DFT results

| Compound | Theory | Remark | Forward activation barrier from the adsorbed reactant [eV] |
|---|---|---|---|
| the reaction Mo(C2H5)Br3* → Mo(C2H4)Br3* + H* on Mo(110) | r2SCAN+rVV10//rev-vdW-DF2 | the same calculation in rev-vdW-DF2 missed its lab check | 0.65 |